Calculated properties

r2SCAN ΔSCF on r2SCAN+rVV10 geometries run on amorphous SiO2 after drying, with 1.4 free OH/nm² and exposed, strained Si centers, C atom (bonded to 3 H and O; one of 3 alike) of intact adsorbed Si(nPr)(OMe)3, θ = 0.69 nm⁻² (remark: not checked against measurements; one small patch, and a learned potential made the glass; the surface is metastable, as it has a lower form) finished: core-level C 1s binding-energy shift (relative to C bonded to 3 H and O in gaseous Si(nPr)(OMe)3) = 0.56 eV, initial-state part of the C 1s shift (relative to C bonded to 3 H and O in gaseous Si(nPr)(OMe)3) = 1.32 eV, final-state (screening) part of the C 1s shift (relative to C bonded to 3 H and O in gaseous Si(nPr)(OMe)3) = -0.76 eV